r²SCAN gives RbSc$_5$Te$_2$Se$_6$ (space group Cm) a m$_e$* of 0.91 m0. MGGAC gives RuOs2P12 (space group P-1) a m$_e$* of 0.54 m0. HSE12 predicts that a sheet of CdCl2-type NiO$_2$ (layer count 2) has a m$_e$* of 0.77 m0. r²SCAN gives SnZrS$_3$ (space group Pnma) a m$_e$* of 0.79 m0.